| Crystal | Theory | Remark | Result |
|---|---|---|---|
| freestanding 1T-SnS2 monolayer with one In adatom | dielectric-dependent range-separated hybrid r2SCAN | - | stable defect charge q (E_F = midgap) 1 e; maximum stable charge state 1 e; smallest stable q (signed) -1 e |
| niobium substituting for tungsten next to one hydrogen adatom in free-standing monolayer 2H-WSe2 | HSE06 hybrid DFT | a charge is only barely stable | stable defect charge q (E_F = midgap) 0.00 e; maximum stable charge state 0.00 e; smallest stable q (signed) -1 e |
| Cr_Zr defect in a free-standing 1T-ZrSe2 monolayer | r2SCAN+rVV10 | - | stable defect charge q (E_F = midgap) -1 e |
| Co interstitial within a freestanding 1T-PtSe2 monolayer | HSE06 hybrid DFT | a charge is only barely stable | stable defect charge q (E_F = midgap) 0.00 e; maximum stable charge state 1 e; smallest stable q (signed) -1 e |
| Pb substituting for S in free-standing monolayer 2H-WS2 | HSE06 hybrid DFT | - | stable defect charge q (E_F = midgap) 0.00 e; maximum stable charge state 1 e; smallest stable q (signed) -1 e |
| O-doped puckered SnS monolayer, O on the S sublattice, free-standing | r2SCAN+rVV10 | - | stable defect charge q (E_F = midgap) 0.00 e |
| Sb on S's site in free-standing monolayer 2H-MoS2 | HSE06 hybrid DFT | a charge is only barely stable | stable defect charge q (E_F = midgap) -1 e; maximum stable charge state 1 e; smallest stable q (signed) -1 e |
| vacancy–substitutional complex V_Se–W_Mo in a freestanding 2H-MoSe2 sheet | rev-vdW-DF2 | - | stable defect charge q (E_F = midgap) 0.00 e |
| adjacent top–bottom S vacancy pair in free-standing monolayer 1T-HfS2 | HSE06 hybrid DFT | a further charge may be stable | stable defect charge q (E_F = midgap) 2 e; maximum stable charge state 2 e; smallest stable q (signed) 0.00 e |
| Ta on Zr's site beside an adatom of H in free-standing monolayer 1T-ZrS2 | r2SCAN+rVV10 | - | stable defect charge q (E_F = midgap) 2 e |
| Ag on Te's site in free-standing monolayer 2H-MoTe2 | r2SCAN+rVV10 | - | stable defect charge q (E_F = midgap) 0.00 e |
| S replacing one Pd atom in isolated 1L pentagonal PdS2 | HSE06 hybrid DFT | - | stable defect charge q (E_F = midgap) 0.00 e; lone stable charge state 0.00 e |